Calculated properties

| Formula | Symmetry | System | Theory | Remark | Result |
|---|---|---|---|---|---|
| ErTiSi | P4/nmm | (110)-plane biaxial strain: +2.4% | r2SCAN | doubtful: the cell isn't fully relaxed | magnetic moment 0.81 μ_B/atom |
| Pt12CoNi2 | I4/m | - | LDA | - | DOS within ~0.4 eV of EF 1.510 states/eV per atom; spin polarization P close to the Fermi level -17.20 %; largest local spin magnetic moment μ_spin 1.864 Bohr magnetons |
| Cs2Cu2HfSe4 | P1 | - | SCAN+rVV10 | - | calculated electronic band gap 1.09 eV |
| Cu8Ga | I4/mmm | - | SevenNet-0 (machine-learned potential) | - | bulk elastic modulus 129 GPa |